crystal; symmetry; system; theory; remark; result
ScVSi2S2; P4mm; -; GGA-PBEsol; -; density of states within about 0.4 eV of the Fermi level 0.442 states/eV per atom
BaAl4; #139; neutral vacancy on the Al sublattice (4-fold site), 25 atoms per supercell; PBE+D4; -; density of states within about 0.4 eV of the Fermi level 0.329 states/eV per atom
IrWO5; #38; neutral Li interstitial, 28 atoms per supercell; GGA-PBEsol; -; density of states within about 0.4 eV of the Fermi level 0.280 states/eV per atom
ordered TiS0.25Se1.75; #6; As dopant on a Se site (site 7 of 7), substituted fraction x = 1/28; LDA; -; density of states within about 0.4 eV of the Fermi level 0.450 states/eV per atom
GeSi5C5Sn; #156; Ga dopant on a Si site (site 1 of 5), substituted fraction x = 1/20; LDA; -; density of states within about 0.4 eV of the Fermi level 0.094 states/eV per atom
LiSb; P4/mmm; neutral Sb interstitial, 32-atom cell; r²SCAN; -; density of states within about 0.4 eV of the Fermi level 0.308 states/eV per atom
ZrTi4N5; C2/m; Pb substituting for Ti (site 2 of 2), 1 in 12; LDA; -; density of states within about 0.4 eV of the Fermi level 0.391 states/eV per atom
VN; #194; Al dopant on a vanadium site, substituted fraction x = 1/18; GGA-PBEsol; -; density of states within about 0.4 eV of the Fermi level 0.547 states/eV per atom
Zr2CS MAX phase; -; N dopant on a C site, 25% N substitution; WC; -; density of states within about 0.4 eV of the Fermi level 0.297 states/eV per atom
W3NbS7Se; #156; Sb dopant on a S site (site 5 of 7), 4.76% Sb substitution; rev-vdW-DF2; -; density of states within about 0.4 eV of the Fermi level 0.352 states/eV per atom
Heusler TiFe2Sn; #225; -; r²SCAN; -; density of states within about 0.4 eV of the Fermi level 0.134 states/eV per atom
Pt; -; substitutional Ni impurity, 6.25% Ni substitution; LDA; -; density of states within about 0.4 eV of the Fermi level 1.596 states/eV per atom
pyrite-type PtSb2; #205; -; r²SCAN; -; density of states within about 0.4 eV of the Fermi level 0.137 states/eV per atom
ordered Zr0.5Ti0.5Si2; #38; neutral vacancy on the Zr sublattice, 30 atoms per supercell; r²SCAN; -; density of states within about 0.4 eV of the Fermi level 0.256 states/eV per atom
PbRu3O8; Cmmm; neutral O interstitial, 24-atom cell; optB88-vdW; -; density of states within about 0.4 eV of the Fermi level 0.628 states/eV per atom
MnFe2Ni9; #123; Au dopant on a Ni site (site 2 of 4), 11.1% Au substitution; GGA-PBE; -; "density of states within about 0.4 eV of the Fermi level 0.725 states/eV per atom; spin polarisation near the Fermi level -47.52 %; net spin moment of the cell 14.35 μB; largest spin moment on one atom 3.507 μB"
Pt3TeSSe4; #8; neutral Te on the Pt site (next to 2 S and 4 Se), 27 atoms per supercell; r²SCAN; -; density of states within about 0.4 eV of the Fermi level 0.249 states/eV per atom
KPbP; Imma; -; WC; doubtful; density of states within about 0.4 eV of the Fermi level 0.270 states/eV per atom
Si4GeC3; #215; -; RPBE+D3; doubtful; density of states within about 0.4 eV of the Fermi level 0.118 states/eV per atom
TiNbAlC; #164; -; GGA-PBEsol; -; density of states within about 0.4 eV of the Fermi level 0.339 states/eV per atom
TaPt2S4Se2; #164; I dopant on a Se site, substituted fraction x = 1/8; PBE+D3(BJ); -; density of states within about 0.4 eV of the Fermi level 0.342 states/eV per atom
Ti2ReB2; #127; F dopant on a B site, 12.5% F substitution; LDA; -; density of states within about 0.4 eV of the Fermi level 0.380 states/eV per atom
TaNbMo2As8; #1; -; optB88-vdW; -; density of states within about 0.4 eV of the Fermi level 0.423 states/eV per atom
ScTaNb2Re2; #44; -; r²SCAN; -; density of states within about 0.4 eV of the Fermi level 0.479 states/eV per atom
Ta5Si3; #69; neutral vacancy on the Ta sublattice (4-fold site), 32 atoms per supercell; r²SCAN; -; density of states within about 0.4 eV of the Fermi level 0.336 states/eV per atom
WRuN; #129; neutral vacancy on the W sublattice, 24 atoms per supercell; LDA; -; density of states within about 0.4 eV of the Fermi level 0.529 states/eV per atom
TaVC2; R-3m; Ti substituting for Ta, 1 in 7; GGA-PBE; -; density of states within about 0.4 eV of the Fermi level 0.416 states/eV per atom
BiSb3Te6; #8; neutral vacancy on the Te sublattice (site 2 of 6), 30 atoms per supercell; GGA-PBE; -; density of states within about 0.4 eV of the Fermi level 0.161 states/eV per atom
TiMoS4; P-6m2; As substituting for S (next to 3 Ti), 1 in 16; PBE+D3(BJ); -; density of states within about 0.4 eV of the Fermi level 0.325 states/eV per atom
ordered W0.5Mo0.5Al5; #149; Zn dopant on an Al site (site 1 of 5), 3.33% Zn substitution; r²SCAN; -; density of states within about 0.4 eV of the Fermi level 0.188 states/eV per atom
TaC; P63mc; B substituting for C (site 1 of 2), 1 in 16; r²SCAN; -; density of states within about 0.4 eV of the Fermi level 0.327 states/eV per atom
ordered Hf0.5Ti0.5Si2; #13; -; GGA-PBE; -; density of states within about 0.4 eV of the Fermi level 0.333 states/eV per atom